PBEsol+DMFT at 600 K with no U on the anions gives Fe9O10 [P-1] (remark: with a gap that is probably too wide) a photon energy at which an insulator's absorption reaches 5 per μm by DMFT of 3.5 eV, an absorption coefficient at 633 nm by DMFT of 0.0 per μm, a reflectance at 633 nm by DMFT of 12 % and a solar absorptance of a 200 nm film by DMFT of 5 %.

r2SCAN+DMFT at 600 K with no U on the anions predicts that CuCrS2 [R-3m] has a photon energy at which an insulator's absorption reaches 5 per μm by DMFT of 1.4 eV, a solar absorptance of an insulator's 200 nm film by DMFT of 69 %, an absorption coefficient at 633 nm by DMFT of 20.9 per μm and a reflectance at 633 nm by DMFT of 35 %.